compound & symmetry & case & functional & result & expt. \\
\hline
Ca3CTe & Pm-3m & - & PET-MAD-S 1.6 (machine-learned potential) & frequency of the lowest Γ-point optical mode (negative values denote imaginary frequencies) 87.24 cm-1 & - \\
Al$_{4}$Se$_{3}$S & P3m1 & - & PBE+D3(BJ) & frequency of the lowest Γ-point optical mode (negative values denote imaginary frequencies) 23.08 cm-1 & - \\
AlSc$_{4}$InN$_{6}$ (aluminum scandium indium nitride) & C2/m & - & DFT (PBEsol) & frequency of the lowest Γ-point optical mode (negative values denote imaginary frequencies) 145.3 cm-1 & - \\
In3Bi & Fm-3m & - & DFT (PBEsol) & frequency of the lowest Γ-point optical mode (negative values denote imaginary frequencies) 59.02 cm-1 & - \\
Ga2AlSb3 & I-4m2 & -1% biaxial strain in the (001) plane & MACE-MPA-0 (machine-learned potential) & frequency of the lowest Γ-point optical mode (negative values denote imaginary frequencies) 55.75 cm-1 & - \\
L10 PtPd & P4/mmm & - & revTPSS & frequency of the lowest Γ-point optical mode (negative values denote imaginary frequencies) 156.5 cm-1 & - \\
InGaN$_{2}$ (indium gallium nitride) & P-4m2 & - & PET-MAD-S 1.6 (machine-learned potential) & frequency of the lowest Γ-point optical mode (negative values denote imaginary frequencies) 151.5 cm-1 & - \\
4H-Ge & P63/mmc & - & optB88-vdW & frequency of the lowest Γ-point optical mode (negative values denote imaginary frequencies) 45.67 cm-1 & - \\
Pb$_{3}$ZrTi$_{2}$O$_{9}$ (lead zirconium titanium oxide) & P4mm & - & SevenNet-0 (machine-learned potential) & frequency of the lowest Γ-point optical mode (negative values denote imaginary frequencies) 29.21 cm-1 & - \\
CsBiO$_{2}$ (cesium bismuth oxide) & C2/c & in the RbBiO$_{2}$ lattice & PET-OMAD-S (machine-learned potential) & frequency of the lowest Γ-point optical mode (negative values denote imaginary frequencies) 51.64 cm-1 & - \\
InTe (indium telluride) & P6$_{3}$/mmc & in the InSe lattice & r2SCAN+D3(BJ) & frequency of the lowest Γ-point optical mode (negative values denote imaginary frequencies) 25.23 cm-1 & - \\
γ-Si3N4 & Fd-3m & - & DFT (PBE) & frequency of the lowest Γ-point optical mode (negative values denote imaginary frequencies) 304.6 cm-1; average high-frequency dielectric constant 5.294; zero-frequency electronic refractive index (directional average) 2.301; optical birefringence (extraordinary minus ordinary) 0.000 & Si3N4 (amorphous): electronic permittivity 3.8, refractive index 2.05 (298 K) \\
Li-Mg-Pt compound LiMg$_{2}$Pt & Fm-3m & ε$_{biax}$ = +1% in the (111) plane & PET-OMAD-S (machine-learned potential) & frequency of the lowest Γ-point optical mode (negative values denote imaginary frequencies) 147.2 cm-1 & - \\
Pt-Hg-Pb compound PtHgPb & Imma & - & PET-OMat-S (machine-learned potential) & frequency of the lowest Γ-point optical mode (negative values denote imaginary frequencies) -45.44 cm-1 & - \\
Li$_{5}$AsO & F-43m & - & DFT (PBEsol) & frequency of the lowest Γ-point optical mode (negative values denote imaginary frequencies) -165.8 cm-1 & - \\
Zr$_{3}$GeO$_{8}$ & P4/mmm & - & DFT-LDA & frequency of the lowest Γ-point optical mode (negative values denote imaginary frequencies) -365.7 cm-1 & - \\